DFT results

With PBE+D3(BJ), we obtain for indium-site lead in ordered In0.5Ga0.5Se in P-6m2 (1 in 8) an energy of substitution of 1.3 eV. With r2SCAN, we obtain for the (10-10) surface of wurtzite CdS in P63mc (14.6 Å film) a surface energy σ of 0.4 J/m^2. With r2SCAN, we obtain for SnGeSi6 in Cm an atomic volume of 22 Å³ per atom. With PBEsol, we obtain for the (11-20) ordered InP0.5Sb0.5 surface in P3m1 (8.7 Å film) an ionization energy of 5.0 eV. With BLYP, we obtain for tantalum-site zirconium in tantalum niobium oxide (TaNbO5) in P2/m (1 in 4) (remark: doubtful: it includes the strain energy of another functional's geometry) an energy of substitution of 0.6 eV. Calculations on sulfur-site arsenic in lithium niobium sulfide (Li3NbS4) in P-43m (6.25% As) with rSCAN yield a net magnetic moment of the simulation cell (spin only) of 1 Bohr magnetons and a largest on-site spin moment of 0.263 Bohr magnetons. Calculations on neutral lutetium on the lanthanum site (site 2 of 2) in lanthanum yttrium lutetium oxide (La2Y2Lu2O9) in P3m1 (45-atom cell, from the pure elements) with MACE-MPA-0 (machine-learned potential) yield a formation energy E_f of -0.7 eV. Calculations on the (001) rock-salt NbC surface in Fm-3m (11.1 Å film) with MEAM (force field) yield a surface energy σ of 2.5 J/m^2. In the lab, NbC (Fm-3m) shows a mean surface energy of 2.35 J/m². With PW91, we obtain for neutral niobium on the tantalum site in ordered Ta0.5Nb0.5C in R-3m (28-atom cell, from the pure elements) (remark: doubtful: it includes the strain energy of another functional's geometry) a formation energy E_f of 0.1 eV. With PBE, we obtain for vanadium-site tantalum in L21 VCo2Sn (1 in 8) a net magnetic moment of the simulation cell (spin only) of 23.92 Bohr magnetons and a largest on-site spin moment of 1.130 Bohr magnetons. Calculations on the (10-10) surface of HgS in P63mc (3.6 Å film) with PBEsol yield a computed lowest direct bandgap of 0.750 eV. Experiment gives bulk HgS (P3121) a band gap of 2.1 eV (red form). With LDA, we obtain for a freestanding sheet of magnesium tin oxide (MgSn3O4) in I4mm (2 layers) (remark: doubtful) an ionization energy of 4.5 eV.